Y8PtP3Te4 (R-3m), Cl substituting for Te (site 1 of 2), 25% Cl by r2SCAN -> density of states within about 0.4 eV of the Fermi energy 0.538 states/eV per atom
Zr$_6$IrTe$_2$ (P31m), Hf on the Zr site (HfZr) (14-fold site), 1 of 18 replaced by r2SCAN -> density of states within about 0.4 eV of the Fermi energy 0.627 states/eV per atom
Ca$_3$Cu$_8$Ga$_3$ (P-1), Y on the Ca site (YCa) (15-fold site), 1 of 6 replaced by HSE06 -> density of states within about 0.4 eV of the Fermi energy 0.349 states/eV per atom
AuInBi (C2/m) by r2SCAN-L -> density of states within about 0.4 eV of the Fermi energy 0.384 states/eV per atom
TaMoIr$_2$Co$_4$ (Amm2) by PBEsol -> density of states within about 0.4 eV of the Fermi energy 0.813 states/eV per atom, near-E$_F$ spin polarization -0.87 %, maximum atom-resolved spin moment 0.245 μ_B
Ru$_2$CoAl$_3$ (P-3m1), Ag on the Ru site (AgRu), 1 of 12 replaced by PBEsol -> density of states within about 0.4 eV of the Fermi energy 0.659 states/eV per atom
TmBi2O4Cl (P4/mmm), neutral Bi vacancy, 32-atom cell by HSE06 -> density of states within about 0.4 eV of the Fermi energy 0.179 states/eV per atom, near-E$_F$ spin polarization -48.44 %, net spin magnetisation per cell 10.99 μ_B, maximum atom-resolved spin moment 1.976 μ_B
PdCu4In (F-43m) by r2SCAN -> density of states within about 0.4 eV of the Fermi energy 0.343 states/eV per atom
PdNi$_3$Au$_3$In$_3$ (P3m1), neutral vacant Au site (VAu) (next to 3 Au, 3 In and 5 Ni), supercell size: 30 atoms by r2SCAN -> density of states within about 0.4 eV of the Fermi energy 0.561 states/eV per atom
RhCu2Al4 (Cmmm) by vdW-DF -> density of states within about 0.4 eV of the Fermi energy 0.233 states/eV per atom
Sc$_5$CN$_4$ (I4/m), neutral vacant Sc site (VSc) (next to 2 C and 4 N), supercell size: 30 atoms by TM -> density of states within about 0.4 eV of the Fermi energy 0.406 states/eV per atom
Hf2ZrIrAu2Al3 (Amm2), Ti substituting for Zr, 1 in 4 by MS1 -> density of states within about 0.4 eV of the Fermi energy 0.520 states/eV per atom